{"formula": "amorphous Ti₂₆.₁Bi₈.₇O₆₅.₂", "xc": "r2SCAN+rVV10", "remark": "a learned potential made the glass", "harmonic lattice specific heat CV at 100 K [J/(g K)]": 0.186, "harmonic lattice specific heat CV at 150 K [J/(g K)]": 0.284, "harmonic lattice specific heat CV at 200 K [J/(g K)]": 0.360, "harmonic lattice specific heat CV at 250 K [J/(g K)]": 0.417, "harmonic lattice specific heat CV at 300 K [J/(g K)]": 0.459, "harmonic lattice specific heat CV at 400 K [J/(g K)]": 0.512}
{"formula": "amorphous SrTiO₃", "case": "electrons trapped by the film itself", "xc": "HSE06", "remark": "this method failed its lab check; a learned potential made the glass", "standard deviation of the (0/-1) charge transition level above the VBM across sites [eV]": 0.15, "standard deviation of the (0/-2) charge transition level above the VBM across sites [eV]": 0.14}
{"formula": "amorphous P8Se92", "xc": "r2SCAN+rVV10", "remark": "a learned potential made the glass", "gravimetric density [g/cm3]": 4.050, "modulus of elasticity in tension [GPa]": 11.949, "mean number of nearest neighbours": 2.080, "average bond distance [Å]": 2.339, "formation energy per atom (E_form) [eV/atom]": 0.077}
{"formula": "amorphous Si₁₇Ge₇.₅Ti₇.₅Ba₂O₆₆", "xc": "r2SCAN+rVV10", "remark": "a learned potential made the glass", "Cahill–Pohl κ_min at 300 K [W/(m·K)]": 0.86, "Cahill–Pohl κ_min(T → ∞) [W/(m·K)]": 0.94, "longitudinal sound velocity [km s⁻¹]": 4.67, "S-wave velocity [km s⁻¹]": 2.74}
{"formula": "amorphous Si₂₈.₆Na₉.₅O₆₁.₉", "xc": "r2SCAN+rVV10", "remark": "a learned potential made the glass", "⟨Z*⟩ of Na [e]": 1.09, "⟨Z*⟩ of O [e]": -1.61, "⟨Z*⟩ of Si [e]": 3.13}
{"formula": "amorphous Ti₂₇.₆Bi₆.₉O₆₅.₅", "xc": "r2SCAN+rVV10", "remark": "a learned potential made the glass", "harmonic lattice specific heat CV at 500 K [J/(g K)]": 0.581, "harmonic lattice specific heat CV at 600 K [J/(g K)]": 0.601}
{"formula": "amorphous Si₂₁.₈Y₁₇.₁O₄₄.₆N₁₆.₅", "xc": "a learned potential", "specific mass [g/cm3]": 3.912, "atomic density [atoms/nm³]": 76.512, "mean coordination number (CN) of cations": 5.166}
{"formula": "amorphous Al₂₁.₈Si₉.₆Zr₅.₅O₆₃", "xc": "r2SCAN+rVV10", "remark": "a learned potential made the glass", "Cahill–Pohl κ_min at 300 K [W/(m·K)]": 1.3, "Cahill–Pohl κ_min(T → ∞) [W/(m·K)]": 1.6, "longitudinal sound velocity [km s⁻¹]": 7.00, "S-wave velocity [km s⁻¹]": 3.85}
{"formula": "amorphous BN:H (70 at.% B, 12 at.% N and 18 at.% H, density 1.861 g/cm³)", "xc": "r2SCAN+rVV10", "remark": "a learned potential made the glass", "modulus of elasticity in tension [GPa]": 168.115, "mean number of nearest neighbours": 5.030, "average bond distance [Å]": 1.729, "formation energy per atom (E_form) [eV/atom]": -0.085, "pressure (p) [GPa]": -2.048}
{"formula": "amorphous Zr₂₄.₇Si₈.₇O₆₆.₇", "xc": "r2SCAN+rVV10", "remark": "a learned potential made the glass", "specific mass [g/cm3]": 4.60}
{"formula": "amorphous Al₂₃.₂Y₁₆.₈O₆₀", "xc": "r2SCAN+rVV10", "remark": "a learned potential made the glass", "gravimetric density [g/cm3]": 4.110, "modulus of elasticity in tension [GPa]": 120.849, "cation coordination number (mean)": 5.271, "average bond distance [Å]": 2.060, "formation energy per atom (E_form) [eV/atom]": -3.503}
{"formula": "amorphous GeAsSe (atomic ratio Ge:As:Se = 20:44:36)", "xc": "r2SCAN+rVV10", "remark": "a learned potential made the glass", "harmonic lattice specific heat CV at 100 K [J/(g K)]": 0.219, "harmonic lattice specific heat CV at 150 K [J/(g K)]": 0.267, "harmonic lattice specific heat CV at 200 K [J/(g K)]": 0.291, "harmonic lattice specific heat CV at 250 K [J/(g K)]": 0.303, "harmonic lattice specific heat CV at 300 K [J/(g K)]": 0.310, "harmonic lattice specific heat CV at 400 K [J/(g K)]": 0.318}